r²SCAN-D4//ωB97X-D3(BJ) predicts that the reactant complex of the gas-phase ligand exchange Ir(acac)3 + AlH3 → IrH(acac)2 + AlH2(acac) (singlet; acac: acetylacetonate) (remark: not checked against measurements) has an enthalpy minus the summed enthalpies of the isolated reactants, all at 298 K of -86.7 kJ mol⁻¹.

ωB97M-V//ωB97X-D3(BJ) predicts that an intermediate of the gas-phase ligand exchange TiBr4 + Ga(CH3)3 → Ti(CH3)Br3 + Ga(CH3)2Br (singlet, with both the old and the new bonds) (remark: not checked against measurements) has an enthalpy minus the summed enthalpies of the isolated reactants, all at 298 K of 6.0 kJ mol⁻¹.

PBE0-D3(BJ)//ωB97X-D3(BJ) predicts that the product complex of the gas-phase abstraction Cu(hfac)(cod) + OH → Cu(cyclo[CH2CH2CHCHCH2CHCHCH])(hfac) + H2O (doublet; cod: 1,5-cyclooctadiene, hfac: hexafluoroacetylacetonate) (remark: not checked against measurements) has an enthalpy minus the summed enthalpies of the isolated reactants, all at 298 K of -161.5 kJ mol⁻¹.

PBE0-D3(BJ)//ωB97X-D3(BJ) gives the reactant complex of the gas-phase oxidative addition Mo(EtCp)2 + CH3CH2I → Mo(C2H5)(EtCp)2I (2S+1 = 3) (remark: not checked against measurements) an enthalpy minus the summed enthalpies of the isolated reactants, all at 298 K of -16.6 kJ mol⁻¹.

ωB97M-V//ωB97X-D3(BJ) gives an intermediate complex in the ligand exchange MoO$_{2}$Br$_{2}$ + TiCl$_{4}$ → MoO$_{2}$BrCl + TiBrCl$_{3}$ in the gas phase (singlet state, old and new bonds both present) (remark: not checked against measurements) an enthalpy minus the summed enthalpies of the isolated reactants, all at 298 K of 28.4 kJ mol⁻¹.

PW6B95-D3(BJ)//ωB97X-D3(BJ) gives the RhCl3···HF precursor complex on the gas-phase oxidative-addition pathway to RhHCl3F (spin-zero state) (remark: not checked against measurements; a ground state's spin is unsure) an enthalpy minus the summed enthalpies of the isolated reactants, all at 298 K of -41.8 kJ mol⁻¹.